With GGA-PBEsol, we obtain for Co substituting for Pt in Fe5Pt2PdNi2 (space group P4/mmm) (12.5% Co) a density of states within about 0.4 eV of the Fermi level of 0.855 states/eV per atom, a spin polarisation near the Fermi level of -42.24 %, a net spin moment of the cell of 65.13 μB and a largest spin moment on one atom of 2.798 μB.

Calculations on Bi substituting for Sn in La5Sn3O (space group P63/mcm) (1 in 12) with r²SCAN yield a density of states within about 0.4 eV of the Fermi level of 0.560 states/eV per atom.

Calculations on a neutral vanadium vacancy (Vac(V)) (site 1 of 2) in TiV2MoN4 (space group P3m1, no. 156) (32-atom cell) with HSE yield a density of states within about 0.4 eV of the Fermi level of 0.349 states/eV per atom.

With r²SCAN+D3(BJ), we obtain for WSTe (space group F-43m) a density of states within about 0.4 eV of the Fermi level of 0.626 states/eV per atom.

Calculations on Co6Al5Ge (space group Cmmm) with HISS yield a density of states within about 0.4 eV of the Fermi level of 0.314 states/eV per atom, a spin polarisation near the Fermi level of -16.05 % and a largest spin moment on one atom of 0.994 μB.

Calculations on Ti at the Y position (TiY) (next to 3 Ca, 12 Mg and 1 Y) in CaMg8Y3 (space group P3m1, no. 156) (1 in 9) with HSE yield a density of states within about 0.4 eV of the Fermi level of 0.710 states/eV per atom, a spin polarisation near the Fermi level of 0.97 % and a largest spin moment on one atom of 2.244 μB.

Calculations on Hf substituting for Ba in Ba2CuO3 (space group Immm) (1 in 10) with AM05 yield a density of states within about 0.4 eV of the Fermi level of 0.215 states/eV per atom.

With r²SCAN, we obtain for Al at the B position (AlB) in CaYB2O6 (space group R-3, no. 148) (1 in 8) a density of states within about 0.4 eV of the Fermi level of 0.524 states/eV per atom.

With rMS-RPBEl, we obtain for Cr5S8 (space group C2/m, no. 12) (remark: not the ground state) a density of states within about 0.4 eV of the Fermi level of 0.305 states/eV per atom, a spin polarisation near the Fermi level of 53.74 % and a largest spin moment on one atom of 2.786 μB.

With r²SCAN, we obtain for In at the Cu position (InCu) in Cu3AsS4 (space group P-43m, no. 215) (1 in 12) a density of states within about 0.4 eV of the Fermi level of 0.332 states/eV per atom.

With HSEsol, we obtain for Zn at the In position (ZnIn) in SrAu2In (space group R-3m, no. 166) (1 in 8) a density of states within about 0.4 eV of the Fermi level of 0.378 states/eV per atom.

Calculations on Y6Ge2SbSe3 (space group P-1, no. 2) with HSE yield a density of states within about 0.4 eV of the Fermi level of 0.175 states/eV per atom.

With HSE12s, we obtain for S substituting for B in AlB2-type NbB2 (space group P6/mmm) (1 in 16) a density of states within about 0.4 eV of the Fermi level of 0.351 states/eV per atom.

Calculations on Zr substituting for Ta in Ta2NbB6 (space group P-31m) (1 in 6) with r²SCAN yield a density of states within about 0.4 eV of the Fermi level of 0.296 states/eV per atom.

With AM05, we obtain for Hf3Ta2NbC6 (space group Pmm2, no. 25) a density of states within about 0.4 eV of the Fermi level of 0.263 states/eV per atom.

Calculations on Fe substituting for Cr in Zr2CrZn (space group P4/mmm) (1 in 8) with r²SCAN yield a density of states within about 0.4 eV of the Fermi level of 0.799 states/eV per atom, a spin polarisation near the Fermi level of -24.62 %, a net spin moment of the cell of 14.86 μB and a largest spin moment on one atom of 2.968 μB.